formula & space group & case & functional & remark & net magnetization [Bohr magnetons per atom] \\
\hline
HfZrVN3 & Imm2 & (010) surface, 8.9 Å film & mBEEF & - & 0.37 \\
CrMnO2F2 & Cmmm & - & rVV10 & - & 1.17 \\
GdCu2In & Fm-3m & (110) face, 7.0 Å film & DFT (PBEsol) & - & 1.83 \\
Fe5Co6Si & Immm & (001) face, 17.7 Å film & HSE12s & - & 2.17 \\
K2RuBr6 & C2/m & - & r2SCAN meta-GGA & - & 0.22 \\
FeCoNi4 & Pmm2 & (110) face, 8.0 Å film & HISS & - & 1.47 \\
MnGaSi & I4/mmm & (110) face, 8.3 Å film & r2SCAN meta-GGA & doubtful & 0.46 \\
MnPdTe2 & R3m & sheet, 1 layer & DFT-LDA & - & 0.89 \\
WFe2Al & P4/mmm & (110) face, 4.0 Å film & optB86b-vdW & - & 0.37 \\
CaCo2As2 & P4/nmm & (100) face, 8.1 Å film & DFT-LDA & - & 0.00 \\
Cs2SrMnBr6 & P-3m1 & - & WC & - & 0.50 \\
VCr2Mn & F-43m & (110) surface, 4.0 Å film & DFT (PBEsol) & doubtful & 0.20 \\